At the r²SCAN level, Ba7B16O31 (space group C2, monoclinic) shows a maximum zone-center phonon frequency with LO-TO splitting of 1567 cm⁻¹.